Calculated properties

Within r2SCAN+rVV10, PdTe4 (R-3m, rhombohedral) is found to have a ρ of 7.63 g/cm³, a ΔE vs. competing phases of 86 meV atom⁻¹, an atomisation energy per atom of 3.02 eV atom⁻¹ and a DOS at the Fermi level of 0.57 per eV per atom.
TiMnCaN3 (Cm, monoclinic) was studied in DFT-r2SCAN, where its formation energy from the elements equals -1.16 eV atom⁻¹.
Within DFT-PBEsol, Al4Fe3Li (I4/mmm, tetragonal) is found to have a modulus of rigidity of 83 GPa and a Young's modulus E of 209 GPa.
Within DFT-HSE06, Cu5O4F (P1, triclinic) is found to have an average volume per atom of 11.2 A^3/atom.
Nb2OTe2 (I4/mmm) was studied in r2SCAN+rVV10, where its ρ equals 6.47 g/cm³, its ΔE vs. competing phases equals 94 meV atom⁻¹, its atomisation energy per atom equals 5.43 eV atom⁻¹ and its DOS at the Fermi level equals 0.48 per eV per atom.
Ga5Ge3 (C2/m) (no spin) was studied in DFT-r2SCAN, where its ρ equals 5.56 g/cm³, its atomisation energy per atom equals 3.19 eV atom⁻¹ and its DOS at the Fermi level equals 0.199 per eV per atom.
Within DFT-r2SCAN, SnRuMn6 (Fm-3m, cubic) is found to have a formation energy from the elements of -0.02 eV atom⁻¹.
Within HSE06+D3, Sn3Sc2Sb2S12 (C2/m, monoclinic) is found to have a computed band gap of 0.51 eV.